Simulation summary

compound, space group, system, method, calculated gap between the highest occupied and lowest unoccupied levels [eV]
In5AlAs6, "Pm, No. 6", "Sn_In (site 5 of 5), sublattice concentration 1/10", LDA, 0.000